Computed values

harmonic transition-state theory on rev-vdW-DF2 gives the dissociation of adsorbed HCN into adsorbed CN and H on the Al/Ru-terminated RuAl(110) surface (remark: this method missed its lab check on barriers) a log10(k_1/s⁻¹), forward step, T = 200 °C of 4.5, a log10(k_1/s⁻¹), forward step, T = 300 °C of 6.2, a log10(k_1/s⁻¹), forward step, T = 400 °C of 7.3, a log10 of the reverse rate constant in s⁻¹ at 300 °C, per site at unit coverages of 6.2 and a reactive sticking coefficient at 300 °C (log10) of 0.0. harmonic transition-state theory on RPBE//rev-vdW-DF2 gives Al(Me-amd)(CH3)(ads) → Al(CH3)(ads) + Me-amd(ads) on Al-terminated Ni2Al3(10-11) (Me-amd: N,N'-dimethylacetamidinate) a log10(k_1/s⁻¹), forward step, T = 200 °C of 7.5, a log10(k_1/s⁻¹), forward step, T = 300 °C of 8.6, a log10(k_1/s⁻¹), forward step, T = 400 °C of 9.4 and a log10 of the reverse rate constant in s⁻¹ at 300 °C, per site at unit coverages of 2.6.